DFT results

Ag3In2P3O12 (space group No. 15) | r²SCAN | heat of formation: -1.84 eV atom⁻¹